First-principles data

A (11-20)-oriented surface of Hf3ZrC2N2 in R3m (4.8 Å thick) was studied in vdW-DF-cx, where its calculated bandgap equals 0.00 eV.
Within sX-LDA, a (0001)-oriented surface of Mg3La in P6_3/mmc (5.2 Å thick) is found to have a calculated bandgap of 0.00 eV. Experimentally, bulk Mg3La (Fm-3m) has a band gap of 0 eV (a metal, no gap).
A (110) film of Ca4ZrPd5 (about 10 Å thick ({110} on the underlying cubic axes), with Cd for the outermost Ca) was studied in HISS, where its calculated bandgap equals 0.00 eV.
Ti2Te in I4/mmm was studied in HSE, where its calculated bandgap equals 0.00 eV.
A (001)-oriented surface of ordered KTe0.5Se1.5 in P2_1/c (12.5 Å thick) was studied in GGA-PBEsol, where its calculated bandgap equals 1.78 eV.
A 2D sheet of ZnPSeS2 in C2/m (1-layer) was studied in HSE06+D3, where its calculated bandgap equals 3.08 eV.
Within r²SCAN, the (11-20) surface of AcCuF6 in R-3m (10.7 Å film) is found to have a calculated bandgap of 1.38 eV.
Within HSE, Ba2AuP in Fm-3m is found to have a calculated bandgap of 1.03 eV.
Within HSEsol, the (100) surface of Sr2In2O5 in C2/m (19.2 Å film) is found to have a calculated bandgap of 2.63 eV.
A (001)-oriented surface of Y2SiSe in I4_1/amd (8.6 Å thick) was studied in r²SCAN, where its calculated bandgap equals 0.00 eV.
Within HSE, a (010)-oriented surface of indium monobismuthide in Pmmn (16.9 Å thick) is found to have a calculated bandgap of 0.00 eV.
A (100)-oriented surface of Y4N3 in I4/mmm (12.2 Å thick) was studied in HSE, where its calculated bandgap equals 0.00 eV.
Within evGW0@r²SCAN, Cs2Ba2AsSb in P4mm is found to have a calculated bandgap of 1.67 eV.
Within HISS, BiGaO3 in R-3 is found to have a calculated bandgap of 4.80 eV.
Within HSE, a (11-20)-oriented surface of Zr3VIn2C2 in P3m1 (4.9 Å thick) is found to have a calculated bandgap of 0.00 eV.
Within r²SCAN+SOC, a (001)-oriented surface of Au3Cu2 in C2/m (4.5 Å thick) is found to have a calculated bandgap of 0.00 eV.
A (001)-oriented surface of Pt2Pd5 in C2/m (12.2 Å thick) was studied in HSE12s, where its calculated bandgap equals 0.00 eV.
Within HSE, a (100)-oriented film of Ta6Ru5Rh (t_film ≈ 12 Å, surface ∥ parent {110}_tet, Mn replacing the outermost Ru) is found to have a calculated bandgap of 0.00 eV.
Within HISS, a (110)-oriented surface of ordered Hf0.5Ti1.5Cu in P4mm (6.3 Å thick) is found to have a calculated bandgap of 0.00 eV.
A (10-10)-oriented surface of WRh5 in P-62m (4.1 Å thick) was studied in r²SCAN+D3(BJ)-ATM+SOC, where its calculated bandgap equals 0.00 eV.
Sr3In4Al2 in C2/m was studied in HSE, where its calculated bandgap equals 0.00 eV.
A (100)-oriented surface of ZrIn2Al in I4/mmm (10.3 Å thick) was studied in HISS, where its calculated bandgap equals 0.00 eV.
Within HSEsol, a 2D sheet of Pd2Se3 in Cmcm (2 layers thick) is found to have a calculated bandgap of 1.18 eV.
K2SnI6 in P2_1/c was studied in PBEsol+D3(BJ), where its calculated bandgap equals 0.88 eV.
A (100)-oriented surface of RbCuO2 in C2/c (12.7 Å thick) was studied in r²SCAN, where its calculated bandgap equals 0.80 eV.
Ac4CoCl5 in Immm was studied in HSE12s, where its calculated bandgap equals 0.00 eV.
The (10-10) surface of In2S in P31m (11.4 Å film) was studied in r²SCAN, where its calculated bandgap equals 0.19 eV.
Within HSE, FeCoNi3 in Cmcm is found to have a calculated bandgap of 0.00 eV.
V3WRh8 in C2/m was studied in GGA-PBEsol (remark: doubtful: it relaxed to a cell whose proportions differ from the given one's by over 8%), where its calculated bandgap equals 0.00 eV.
Fe2Co2Al7 in C2/m was studied in HSE03, where its calculated bandgap equals 0.00 eV.
The (11-20) surface of In2GeSTe2 in P3m1 (6.2 Å film) was studied in HSE, where its calculated bandgap equals 0.39 eV.
Within HSE, a (001)-oriented surface of KHg2AlS4 in I222 (12.7 Å thick) is found to have a calculated bandgap of 2.96 eV.